DFT results

Calculations on the reaction MoO(C6H6)* → Mo(C6H6)* + O* on Mo(321) with optB88-vdW//rev-vdW-DF2 (remark: this method puts whole depositions too far uphill) yield an energy change of the surface reaction, each species adsorbed on its own of 0.24 eV. With r²SCAN+rVV10//rev-vdW-DF2, we obtain for protonation of adsorbed acac by H2O* to form Hacac* and OH* on Rh(211) (Hacac: acetylacetone (enol), acac: acetylacetonate) (remark: not checked against measurements; the slab's lower magnetic state isn't used) an energy change of the surface reaction, each species adsorbed on its own of -0.24 eV. Calculations on (CH3)2NNH2* + O* -> CH3N(CH2)NH2* + OH* on W (110) with optB88-vdW//rev-vdW-DF2 (remark: not checked against measurements) yield an energy change of the surface reaction, each species adsorbed on its own of 0.52 eV. With r²SCAN+rVV10, we obtain for the reaction [C4H9S]* + AlMe3 → Me* + [C4H9S]AlMe2* (AlMe3 = trimethylaluminium) at a full inhibitor layer of butanethiol (bound by BuSH → C4H9S* + ½ H2; 5.7 per nm²), less one molecule per cell, on clean Ru(0001) (simulation cell cross-section 1.57 nm²) (remark: not checked against measurements) an energy of the adsorbed products relative to the separated reactants of -0.96 eV. Calculations on SiH3SiH2SiH2(ads) → SiH3SiH2(ads) + SiH2(ads) on NiSi2(111) with Si termination with optB88-vdW//rev-vdW-DF2 (remark: not checked against measurements) yield an energy change of the surface reaction, each species adsorbed on its own of -0.16 eV. Calculations on the reaction Ru(chd)(CO)3* → Ru(chd)(CO)2* + CO* on Al-terminated RuAl(100) (chd: 1,3-cyclohexadiene) with rev-vdW-DF2 (remark: this method puts whole depositions too far uphill; an adsorbed state has a lower form, perhaps behind a barrier) yield an energy change of the surface reaction, each species adsorbed on its own of -1.32 eV. Calculations on the reaction AlH* → Al* + H* on Al-terminated θ-CuAl2(001) with RPBE//rev-vdW-DF2 (remark: this method puts whole depositions too far uphill) yield an energy change of the surface reaction, each species adsorbed on its own of -0.03 eV. With ωB97M-V//r²SCAN+rVV10, we obtain for the reaction CBr4(g) → CBr3* + Br* (dissociative adsorption; CBr3 goes to the As atom and Br to the Ga atom) at two bonded surface atoms (bare Ga and bare As) on GaAs(110) clean surface (periodic surface cell, 1.35 nm²) (remark: not checked against measurements) a ΔE_rxn from the separated reactants to the product of -2.44 eV. With r²SCAN+rVV10//rev-vdW-DF2, we obtain for the elementary step HfHCl* → HfH* + Cl* at the Hf/N-terminated (100) surface of HfN (remark: this method puts whole depositions too far uphill; the program warned about an electronic state) an energy change of the surface reaction, each species adsorbed on its own of 0.80 eV. With r²SCAN+rVV10//rev-vdW-DF2, we obtain for C6* chain scission to CCCC* and C2* over Si-terminated TaSi2(10-12) (chain-C6: a chain of bare carbon atoms) (remark: not checked against measurements) an energy change of the surface reaction, each species adsorbed on its own of 0.00 eV. Calculations on the reaction Ti(CH3CH(CH3)O)4* → Ti(CH3CH(CH3)O)3* + CH3CH(CH3)O* on N/Ti-terminated TiN(100) with r²SCAN+rVV10//rev-vdW-DF2 (remark: this method puts whole depositions too far uphill) yield an energy change of the surface reaction, each species adsorbed on its own of 1.48 eV. Calculations on the reaction Si-C + NH3 → Si-NH2 + H-C of one molecule with one Si-C bond in amorphous SiBCN with 8 at.% H (Si28B24N54C8H10 model) (one typical bond, r = 1.88 Å, θ(Si–C–X) = 77°/99°/115°, nearest neighbors of attacked Si: 3 N and 1 C, of leaving C: 1 B and 3 Si) with rev-vdW-DF2 on r²SCAN+rVV10 geometries (remark: the same calculation in r2SCAN+rVV10 missed its lab check on reaction energies; the glass is a bond-switching model; this glass's gap and easiest reactions may be those of defects; counted from a lower form of the glass) yield a ΔE_rxn (vs. free molecule + empty glass, negative = favourable) of 0.10 eV. With rev-vdW-DF2, we obtain for CH3C* → CH2C* + H* on Ni(111) (remark: not checked against measurements) an energy change of the surface reaction, each species adsorbed on its own of 0.23 eV. With HSE06-D3(BJ)//r²SCAN+rVV10, we obtain for the reaction HfCl4 → HfCl3* + Cl* (dissociative adsorption) on bare a-HfO2 (slab area 1.19 nm² per cell) (remark: not checked against measurements; one patch of a glass that a learned potential made) a ΔE_rxn (separated reactants → product) of -2.82 eV and a reaction energy (from the separated reactants to the product, at the best site found) of -4.07 eV. With optB88-vdW//rev-vdW-DF2, we obtain for the elementary step CH3CCHCCH* → CH2CCHCCH* + H* at the Al/Ir-terminated (110) surface of IrAl (remark: not checked against measurements) an energy change of the surface reaction, each species adsorbed on its own of 0.10 eV. With rev-vdW-DF2, we obtain for the reaction CHNH2* → NH2* + CH* on Ni/Si-terminated NiSi(010) (axes b < a < c) (remark: not checked against measurements) an energy change of the surface reaction, each species adsorbed on its own of -0.50 eV. With rev-vdW-DF2, we obtain for the elementary step cyclo[C(CHC)CCHCHCH]* + O* -> cyclo[C(CHC)CCCHCH]* + OH* on the Ir(111) surface (remark: not checked against measurements) an energy change of the surface reaction, each species adsorbed on its own of 0.72 eV. With r²SCAN+rVV10//rev-vdW-DF2, we obtain for the reaction Ta((CH3)3CN)(NH3)* → Ta((CH3)3CNH)(NH2)* on N-terminated ε-TaN(10-11) (remark: this method puts whole depositions too far uphill) an energy change of the surface reaction, each species adsorbed on its own of -0.57 eV. Calculations on the reaction GeH3* → GeH2* + H* (decomposition of an adsorbed fragment; the group's H moves to a surface Si atom that is three or more bonds from its site, and its Ge atom bonds to a surface Si atom that is two bonds from its site) at the two atoms of one dimer (Si-GeH3 and Si-H) on otherwise clean (2×1)-Si(001) with a lone P atom right below the active site (periodic surface cell, 2.36 nm²) with r²SCAN+rVV10 (remark: not checked against measurements; a bare dimer is flat rather than buckled in some state) yield a net energy change on reaction, ΔE of -1.11 eV and a ΔEr (product at best site found) of -1.28 eV. Calculations on the reaction RuCpEt(CO)2 → Ru(C5H5)Et(CO)* + CO (RuCpEt(CO)2 = dicarbonyl(cyclopentadienyl)(ethyl)ruthenium) on methylated amorphous SiO2 with 2.8 Si-CH3/nm² and 1.4 OH/nm² (model of SiOCH) (simulation cell cross-section 1.45 nm²) with optB88-vdW//r²SCAN+rVV10 (remark: not checked against measurements; one patch of a glass that a learned potential made; the slab may have a lower form) yield an energy of the adsorbed products relative to the separated reactants of 1.04 eV, a reaction energy to the fully separated products, referenced to the separated reactants of 1.35 eV and a product desorption energy of 0.31 eV. With rev-vdW-DF2//r²SCAN+rVV10, we obtain for the reaction [C2F3O2]* + Ru(tmm)(CO)3 → [C2F3O2]Ru(tmm)(CO)2* + CO (Ru(tmm)(CO)3 = tricarbonyl(trimethylenemethane)ruthenium) at a full inhibitor layer of CF3COOH (bound by CF3COOH + NH2* → C2O2F3* + NH3; 3.4 per nm²), less one molecule per cell, on amorphous Si3N4 with 4.3 NH2 and 4.3 NH per nm² (1.16 nm² cell) (remark: not checked against measurements; its edge-sharing tetrahedra may be unusually reactive; one patch of a glass that a learned potential made; the separated products may be too high; the slab has a lower form) a reaction energy to the fully separated products, referenced to the separated reactants of 1.12 eV. With r²SCAN+rVV10//rev-vdW-DF2, we obtain for the reaction H2* → 2 H* on Al-terminated γ-TiAl(110) (remark: not checked against measurements; the slab's lower magnetic state isn't used) an energy change of the surface reaction, each species adsorbed on its own of -1.23 eV. With rev-vdW-DF2, we obtain for the surface reaction CH3C(ads) → CH3(ads) + C(ads) on Si-terminated PtSi(011) (lattice constants b < a < c) (remark: not checked against measurements; the surface itself rearranges) an energy change of the surface reaction, each species adsorbed on its own of 0.38 eV. With RPBE//rev-vdW-DF2, we obtain for the elementary step SiF2I2* → SiFI2* + F* at the Co/Si-terminated (100) surface of CoSi (remark: not checked against measurements) an energy change of the surface reaction, each species adsorbed on its own of -0.93 eV.